Computed values

- Hf2Mo (space group Cmcm), +1% uniaxial strain along [010]: PBEsol (remark: without LO-TO splitting) top zone-centre optical mode 182 cm-1
- Fe₃Al₂Si (space group P4/mmm, no. 123): SevenNet-0 (machine-learned potential) (remark: without LO-TO splitting) top zone-centre optical mode 300 cm-1
- In4AlN5 (space group R3m): r2SCAN (remark: without LO-TO splitting) top zone-centre optical mode 761 cm-1
- BaMg₄Sn₂Si (space group P4/mmm, no. 123), using the BaMg₄Ge₂Si cell parameters: HSE06 (remark: without LO-TO splitting) top zone-centre optical mode 335 cm-1
- KAg2 (space group Imma), on the lattice of KIn2: HSE06 (remark: without LO-TO splitting) top zone-centre optical mode 105 cm-1
- Tl₂BaCd₂O₄ (space group C2/m, no. 12): r2SCAN (remark: without LO-TO splitting) top zone-centre optical mode 493 cm-1
- ordered Cd₀.₅Zn₀.₅S₀.₅Se₀.₅ (space group P3m1, no. 156): PBEsol (remark: without LO-TO splitting) top zone-centre optical mode 326 cm-1
- ordered Ga₀.₈Al₀.₂Sb (space group I4̄, no. 82): r2SCAN (remark: without LO-TO splitting) top zone-centre optical mode 305 cm-1
- MgIrZn2 (space group I4/mmm): r2SCAN (remark: without LO-TO splitting) top zone-centre optical mode 304 cm-1
- ZrTiGeS₆ (space group P3m1, no. 156): r²SCAN+rVV10 (remark: without LO-TO splitting) top zone-centre optical mode 392 cm-1
- V₂WTa₂ (space group R3̄m, no. 166): PBEsol (remark: without LO-TO splitting) top zone-centre optical mode 244 cm-1
- bromine(I) chloride (space group Cmcm, no. 63), (100) in-plane biaxial strain of +1%: r²SCAN+D3(BJ) (remark: doubtful: it relaxed to a cell whose proportions differ from the given one's by over 8%; without LO-TO splitting) top zone-centre optical mode 278 cm-1